DFT results

crystal  space group  case  method  remark  result
monoclinic Ba7Ta16TcO48  Cm, no. 8  -  r2SCAN  -  crystallographic density Dx 7.01 g/cm³; decomposition energy ΔEd (compound minus competing phases) 58 meV per atom; cohesion energy 7.10 eV atom⁻¹
Pt2Cu  Pnma  (203) surface  r2SCAN+rVV10  -  work function 5.50 eV
hexagonal NbAs(11-20) surface  P-6m2, no. 187  -  r2SCAN  -  work function 4.40 eV
orthorhombic Nb6AuBi(010) surface  Cmcm, no. 63  -  r2SCAN  -  r2SCAN molecular adsorption energy of H2O -0.19 eV
monoclinic La4Mn3O12  C2/m, no. 12  -  r2SCAN  -  crystallographic density Dx 6.69 g/cm³; decomposition energy ΔEd (compound minus competing phases) -25 meV per atom; cohesion energy 6.15 eV atom⁻¹
rhombohedral CuAsF6  R-3, no. 148  -  r2SCAN  -  volume 13.0 Å³ per atom
ScCoSi  P4/nmm  (001) surface  RPBE  on (001), next to Sc  activation barrier Ea for dissociating gaseous N2 on the surface, calculated with the RPBE functional 0.32 eV
CaLa31O32Se8S16  Pmm2  -  r2SCAN  -  formation energy -3.11 eV atom⁻¹
monoclinic SrSi8As3(100) surface  C2/m, no. 12  -  r2SCAN  -  OH adsorption energy (r2SCAN) -2.79 eV
monoclinic NaAgMgSiO4  Pc, no. 7  -  r2SCAN+rVV10  -  bulk modulus B0 98 GPa
triclinic Sn9Sb6OSe2(-122) surface  P1, no. 1  -  r2SCAN  -  surface energy γ 0.31 J/m²
Y2Si3O3N4 melilite  -  -  an estimate of Ce³⁺'s light (r2SCAN+U ΔSCF and a learned potential's force constants, scaled to measurement)  -  predicted energy of the 5d–4f luminescence of Ce³⁺ 2.63 eV
rhombohedral Sr3Cd2As2Se2  R-3m, no. 166  -  G0W0 from r2SCAN (with r2SCAN's spin-orbit coupling added)  -  calculated minimum direct band gap (G0W0+SOC) 1.67 eV; calculated minimum direct gap minus fundamental gap from G0W0 with spin-orbit coupling 0.04 eV
Ba3SrAg8Si4S16  F222  -  r2SCAN+rVV10  -  volume 22.4 Å³ per atom
triclinic B4As4S7  P-1, no. 2  -  r2SCAN+rVV10  -  formation energy -0.30 eV atom⁻¹
Fe2TcTl  I4/mmm  -  r2SCAN  -  formation energy 0.21 eV atom⁻¹